Calculated properties

When Ta₆GeSb [Pm-3] is calculated with DFT (PBEsol), the Poisson's ratio from the Hill-averaged bulk and shear moduli is 0.336, the aggregate compressional wave velocity V_P is 4.453 km s⁻¹, the aggregate shear-wave velocity V_S is 2.214 km s⁻¹ and the θ_D^el is 285.5 K.
When CoPd4Zn [P4/mmm] is calculated with DFT (PBEsol), the Poisson's ratio from the Hill-averaged bulk and shear moduli is 0.342, the aggregate compressional wave velocity V_P is 5.049 km s⁻¹, the aggregate shear-wave velocity V_S is 2.475 km s⁻¹ and the θ_D^el is 346.2 K.
When ZrPd7 [Fm-3m] (at 3 GPa) is calculated with optPBE-vdW, the Poisson's ratio from the Hill-averaged bulk and shear moduli is 0.347, the aggregate compressional wave velocity V_P is 4.856 km s⁻¹, the aggregate shear-wave velocity V_S is 2.352 km s⁻¹ and the θ_D^el is 314.1 K.
When antimony (Sb) [C2/m] is calculated with HSE06+D3(BJ) (remark: doubtful), the Poisson's ratio from the Hill-averaged bulk and shear moduli is 0.244. As measured, Sb (R-3m) has a Poisson's ratio of 0.33 (293 K).
We ran DFT (PBEsol) on rock-salt lead(II) telluride [Fm-3m] and found that its Poisson's ratio from the Hill-averaged bulk and shear moduli is 0.247, its aggregate compressional wave velocity V_P is 3.127 km s⁻¹, its aggregate shear-wave velocity V_S is 1.812 km s⁻¹ and its θ_D^el is 185.8 K. When it is measured, the Poisson's ratio is 0.28 (rock salt, ultrasonic sound velocity), the longitudinal speed of sound is 2910 m/s (rock-salt, ultrasonic), the transverse speed of sound is 1610 m/s, or 1.61 km/s (300 K, ultrasonic pulse-echo) and the Debye temperature is 130 K (calorimetric).
We ran DFT (r2SCAN) on SnTe2 [Fd-3m] and found that its Poisson's ratio from the Hill-averaged bulk and shear moduli is 0.303, its aggregate compressional wave velocity V_P is 2.521 km s⁻¹, its aggregate shear-wave velocity V_S is 1.341 km s⁻¹ and its θ_D^el is 138.1 K.
We ran DFT (r2SCAN) on Ti3IrN [Pm-3m] and found that its Poisson's ratio from the Hill-averaged bulk and shear moduli is 0.308, its aggregate compressional wave velocity V_P is 6.453 km s⁻¹, its aggregate shear-wave velocity V_S is 3.397 km s⁻¹ and its θ_D^el is 474.9 K.
When V3NiN [Pm-3m] is calculated with hybrid DFT (HSE06), the Poisson's ratio from the Hill-averaged bulk and shear moduli is 0.389, the aggregate compressional wave velocity V_P is 7.173 km s⁻¹, the aggregate shear-wave velocity V_S is 3.056 km s⁻¹ and the θ_D^el is 460.0 K.
When YCuO₃ [Pm-3m] is calculated with DFT (PBEsol), the Poisson's ratio from the Hill-averaged bulk and shear moduli is 0.308, the aggregate compressional wave velocity V_P is 7.093 km s⁻¹, the aggregate shear-wave velocity V_S is 3.733 km s⁻¹ and the θ_D^el is 568.9 K.
We ran hybrid DFT (HSE06) on YGaBr₆ [Fm-3m] and found that its Poisson's ratio from the Hill-averaged bulk and shear moduli is 0.290, its aggregate compressional wave velocity V_P is 4.012 km s⁻¹, its aggregate shear-wave velocity V_S is 2.181 km s⁻¹ and its θ_D^el is 216.6 K.
When Mo₃Au [Pm-3n] is calculated with DFT (r2SCAN), the Poisson's ratio from the Hill-averaged bulk and shear moduli is 0.376, the aggregate compressional wave velocity V_P is 5.260 km s⁻¹, the aggregate shear-wave velocity V_S is 2.346 km s⁻¹ and the θ_D^el is 313.6 K.
We ran DFT (PBEsol) on Y4NO3 [Pm-3m] and found that its Poisson's ratio from the Hill-averaged bulk and shear moduli is 0.238, its aggregate compressional wave velocity V_P is 7.008 km s⁻¹, its aggregate shear-wave velocity V_S is 4.107 km s⁻¹ and its θ_D^el is 567.5 K.